Crystal  Symmetry  Case  Functional  Remark  Formation energy E$_f$ [eV]
LiCaSb (lithium calcium antimonide)  P4/nmm  neutral Li vacancy ($\mathrm{V_{Li}}$), 24-atom supercell, +1% in-plane biaxial strain, (001)-oriented in the ordered crystal's frame, pure-element reservoirs  DFT (PBEsol)  -  1.57
ZnIn2Te4  I-4  neutral In vacancy (site 2 of 2), 35-atom cell, from the pure elements  DFT (PBE)  doubtful: it includes the strain energy of another functional's geometry  2.09
Si$_3$Sn  P-4m2  neutral Si-on-Sn antisite ($\mathrm{Si_{Sn}}$), biaxially strained by +1.6% in the (001) plane, supercell of 32 atoms, silicon-rich  MACE-MPA-0 (machine-learned potential)  -  0.32
In$_2$BAs$_3$  P3m1  neutral In self-interstitial ($\mathrm{In_{i}}$), 24-atom supercell, +3% in-plane biaxial strain, (0001)-oriented in the ordered crystal's frame, pure-element reservoirs  WC  doubtful: it includes the strain energy of another functional's geometry  0.92
MgCdZn4O6  R3  neutral Cu interstitial, 24-atom cell, from the pure elements  r2SCAN meta-GGA  doubtful: it includes the strain energy of another functional's geometry  4.15
Sn$_2$Ge$_7$Si  Cm  neutral Li interstitial ($\mathrm{Li_{i}}$), pure-element reservoirs, 30-atom supercell  DFT (PBEsol)  doubtful: it includes the strain energy of another functional's geometry  -0.31
CsLiSO$_4$  P6$_3$  neutral S vacancy ($\mathrm{V_{S}}$), pure-element reservoirs, 28-atom supercell  DFT (PBEsol)  doubtful: it includes the strain energy of another functional's geometry  14.26
LuAlO$_3$ (lutetium aluminum oxide)  Cm  neutral Lu vacancy ($\mathrm{V_{Lu}}$) (7-fold site), pure-element reservoirs, 30-atom supercell  MACE-MPA-0 (machine-learned potential)  -  11.48
Ge$_2$N$_2$O  Cmc2$_1$  neutral N vacancy ($\mathrm{V_{N}}$), pure-element reservoirs, 30-atom supercell  DFT (PBE)  doubtful: it includes the strain energy of another functional's geometry  2.32
Hg2Zn3S5  Cm  neutral S vacancy (site 2 of 5), 30-atom cell, from the pure elements  MACE-MPA-0 (machine-learned potential)  -  3.67
laitakarite (Bi$_4$Se$_3$)  -  neutral Bi vacancy ($\mathrm{V_{Bi}}$) (next to 6 Se), selenium-rich, 28 atoms/cell  PBE+D3(BJ)  doubtful  1.08
intermetallic IrCo$_2$  P-3m1  neutral Co vacancy ($\mathrm{V_{Co}}$), iridium-rich, 27 atoms/cell  DFT (PBEsol)  not the ground state  2.21
intermetallic Ru$_2$CoCuAl$_8$  P4/mmm  neutral Ru vacancy ($\mathrm{V_{Ru}}$) (next to 8 Al and 2 Co), pure-element reservoirs, 24-atom supercell  SevenNet-0 (machine-learned potential)  -  1.85
intermetallic Li$_2$RhPtGa$_4$  R-3m  neutral Rh-on-Li antisite ($\mathrm{Rh_{Li}}$), pure-element reservoirs, 32-atom supercell  DFT-LDA  doubtful: it includes the strain energy of another functional's geometry  -0.08
SnSi3C4  P-43m  neutral Si-on-C antisite, 64-atom cell, from the pure elements  r²SCAN+D3(BJ)  -  3.34
Ga$_3$PAsSb  Imm2  neutral As vacancy ($\mathrm{V_{As}}$), pure-element reservoirs, 30-atom supercell  PET-OMAD-S (machine-learned potential)  -  2.89
intermetallic LuAu$_2$In  Fm-3m  neutral Lu vacancy ($\mathrm{V_{Lu}}$), pure-element reservoirs, 32-atom supercell  DFT (PBEsol)  -  2.97
rock-salt TaC  Fm-3m  neutral C vacancy, 32-atom cell, Ta-rich  SevenNet-0 (machine-learned potential)  -  -0.52
CdZn$_4$SSe$_4$  Cm  neutral Se self-interstitial ($\mathrm{Se_{i}}$), pure-element reservoirs, 30-atom supercell  DFT (PBEsol)  -  1.55
HfTi$_3$Si$_8$ (hafnium titanium silicide)  C222  neutral Hf-on-Ti antisite ($\mathrm{Hf_{Ti}}$) (site 1 of 2), pure-element reservoirs, 24-atom supercell  PET-MAD-S 1.6 (machine-learned potential)  -  0.37
LaAlSi (lanthanum aluminum silicide)  I4$_1$md  neutral Al-on-La antisite ($\mathrm{Al_{La}}$), pure-element reservoirs, 30-atom supercell  MS2  doubtful: it includes the strain energy of another functional's geometry  4.05
Ti$_3$ZrO$_8$ (titanium zirconium oxide)  Pmm2  neutral Zr vacancy ($\mathrm{V_{Zr}}$), pure-element reservoirs, 48-atom supercell  DFT (PBE)  doubtful: it includes the strain energy of another functional's geometry  13.21
Al$_2$Te$_3$ (aluminum telluride)  R3  neutral Te vacancy ($\mathrm{V_{Te}}$) (site 3 of 4), aluminum-rich, 30 atoms/cell  rev-vdW-DF2  -  2.35
Hf$_2$Zr$_2$MoC$_5$ (hafnium zirconium molybdenum carbide)  R-3m  neutral Hf vacancy ($\mathrm{V_{Hf}}$), pure-element reservoirs, 30-atom supercell  DFT (PBEsol)  -  7.98
Nb$_5$Se$_4$ (niobium selenide)  I4/m  neutral Nb-on-Se antisite ($\mathrm{Nb_{Se}}$), niobium-rich, 27 atoms/cell  optB88-vdW  doubtful: it includes the strain energy of another functional's geometry  1.60
intermetallic TiCuAl$_4$  I-4m2  neutral N interstitial ($\mathrm{N_{i}}$), pure-element reservoirs, 24-atom supercell  DFT-LDA  -  -0.90
WMoS$_4$ (tungsten molybdenum sulfide)  P-6m2  neutral Mo vacancy ($\mathrm{V_{Mo}}$), pure-element reservoirs, 24-atom supercell  r2SCAN meta-GGA  doubtful: it includes the strain energy of another functional's geometry  7.02
intermetallic Mg$_{14}$ZnAl  Amm2  neutral Mg vacancy ($\mathrm{V_{Mg}}$) (site 5 of 7), pure-element reservoirs, 32-atom supercell  DFT (PBEsol)  doubtful: it includes the strain energy of another functional's geometry  0.98
HfNbC$_2$ (hafnium niobium carbide)  P4/mmm  neutral B interstitial ($\mathrm{B_{i}}$), pure-element reservoirs, 32-atom supercell  r2SCAN meta-GGA  doubtful  2.84
Pb$_3$STe$_2$  I4/mmm  neutral O interstitial ($\mathrm{O_{i}}$), pure-element reservoirs, 30-atom supercell  DFT (PBE)  doubtful: it includes the strain energy of another functional's geometry  0.92
Pd$_5$TlAs (palladium thallium arsenide)  P4/mmm  neutral Tl-on-Pd antisite ($\mathrm{Tl_{Pd}}$) (12-fold site), pure-element reservoirs, 28-atom supercell  r2SCAN meta-GGA  -  1.79
Mn2PtNi5  P4/mmm  neutral Ni vacancy (next to 4 Mn, 6 Ni and 2 Pt), 32-atom cell, from the pure elements  MACE-MPA-0 (machine-learned potential)  -  1.58